Calculated properties

According to r2SCAN+rVV10, hexagonal lanthanum magnesium arsenide LaMg3As3 (P63mc) has a mean atomic volume of 25.2 Å³/atom.
At the r²SCAN level, monoclinic barium gold indium oxide BaAuInO4 (C2/m) shows a mean atomic volume of 17.8 Å³/atom.
At the r2SCAN+U level, monoclinic platinum gold chromium oxide PtAu2CrO6 (P2/m) shows a mean atomic volume of 12.0 Å³/atom.
At the r2SCAN+rVV10 level, monoclinic manganese gold niobium sulfide MnAuNbS4 (Cm) shows a mean atomic volume of 17.9 Å³/atom.